Computed values

At the B3LYP-D4/C-PCM level, the cleavage of the Y–O bond by HF in water for the YCl2(H2O)-OY(OH)2(H2O) cluster model of Y2O3 (3 additional explicit H₂O, etchant at 1 mol L⁻¹, path starting with binding of the new group at the metal center) (remark: this method missed its lab check; another path, with a much lower barrier, may be taken instead; the metal has fewer neighbors than in many solids, so may react far more easily than its film; the metal may hold too few waters; ωB97M-V's barriers on metals are below measured ones; forms with a further bridge, which can be much lower, were left out) shows a free energy difference at 25 °C between the two points that fix the ωB97M-V barrier (upper minus lower) of 46.1 kJ mol⁻¹.

At the B3LYP-D4/C-PCM level, HF-mediated Si-Si bond rupture of SiH(NH2)2-SiH3 in aqueous solution, a cluster model of SRN (silicon-rich nitride) (3 extra explicit H2O, [etchant] = 1 M, associative pathway) (remark: this method missed its lab check; probably overstates the barrier, as another protonated group would leave first) shows a free energy difference at 25 °C between the two points that fix the ωB97M-V barrier (upper minus lower) of 58.7 kJ mol⁻¹.